AuCu3 (Pmmm) by LDA => N(E) within ~0.4 eV of EF 0.265 states/eV per atom